r2SCAN predicts that GeRuO4 (I41md) has a B_0 of 258 GPa.
r2SCAN predicts that FeGeTe (C2/m) has a volume per atom of 27.6 Å³ per atom.
r2SCAN gives CrHf3N5 (P21/m) an enthalpy of formation of -1.55 eV/atom.
the RPA on formation and cohesion (on r2SCAN's orbitals) gives CaB2C2 (P4/mbm) a RPA cohesive energy of 5.78 eV/atom and a random-phase-approximation (RPA) formation energy of -0.39 eV/atom.
r2SCAN predicts that YMo2Mn (I4/mmm) has a calculated density of 7.48 g/cm^3, a ΔE vs. competing phases of 239 meV per atom, a cohesive energy E_c of 4.45 eV/atom and an electronic density of states at the Fermi level N(E_F) of 0.73 per eV per atom.
r2SCAN predicts that Co4Ni4Zn (I4/mmm) has a volume per atom of 10.9 Å³ per atom.
HSE06 predicts that KLi2(OH)3 (P21/m) has a calculated bandgap of 6.62 eV.
r2SCAN+rVV10 gives CdZnSnSb2Se (P3m1) a volume per atom of 30.2 Å³ per atom.
r2SCAN+U predicts that MnAlBO5 (Pnnm) has a calculated density of 3.72 g/cm^3 and a ΔE vs. competing phases of 44 meV per atom.
r2SCAN gives Ca2SiO4 (I-42d) a r2SCAN-calculated ε_inf of 2.76.
r2SCAN gives Ca4SiO2 (I4/mmm) an enthalpy of formation of -2.04 eV/atom.
r2SCAN predicts that Nb4Cr3Cu3 (P-3m1) has a calculated density of 8.07 g/cm^3, a ΔE vs. competing phases of 83 meV per atom, a cohesive energy E_c of 4.71 eV/atom and an electronic density of states at the Fermi level N(E_F) of 0.49 per eV per atom.
r2SCAN gives CuHfO3 (P21) a calculated minimum direct band gap of 0.70 eV.
r2SCAN gives KCN (P4/mmm) a calculated density of 1.43 g/cm^3, a ΔE vs. competing phases of 205 meV per atom and a cohesive energy E_c of 4.71 eV/atom. In the lab, KCN (Fm-3m) shows a density of 1520 kg/m³ (289 K).
r2SCAN predicts that BaNbN2 (P4/nmm) has a largest atomic magnetic moment of 0.08 μB, a magnetization of 0.00 T, an absolute value of the spin polarization at E_F of 0.00 % and an energy of the lowest non-ferromagnetic order relative to the ferromagnetic state of -10 meV per magnetic atom.
r2SCAN predicts that Cr2Ge (I4/mcm) has a calculated density of 6.40 g/cm^3, a ΔE vs. competing phases of 104 meV per atom, a cohesive energy E_c of 3.52 eV/atom and an electronic density of states at the Fermi level N(E_F) of 0.65 per eV per atom.
r2SCAN+rVV10 predicts that ZrN2O5 (P2) has an enthalpy of formation of -1.41 eV/atom.
r2SCAN predicts that CaCdVO3Te (P21) has an enthalpy of formation of -2.25 eV/atom.
r2SCAN gives CuGa2 (Fm-3m) a calculated density of 7.09 g/cm^3, a cohesive energy E_c of 3.29 eV/atom and an electronic density of states at the Fermi level N(E_F) of 0.29 per eV per atom.
r2SCAN+rVV10 gives TaPtTe3 (P21/m) a magnetic moment of 0.00 μB/atom.
r2SCAN+rVV10 predicts that FeSc2TaS6 (F222) has a magnetic moment of 0.00 μB/atom.
r2SCAN+U gives Sr2Ti2AsF5 (R-3m) a calculated density of 4.21 g/cm^3 and a ΔE vs. competing phases of 1 meV per atom.
r2SCAN+rVV10 predicts that Si3BP5 (P21) has an enthalpy of formation of -0.14 eV/atom.
r2SCAN+U gives VSi(BO3)2 (R-3) a B_0 of 192 GPa.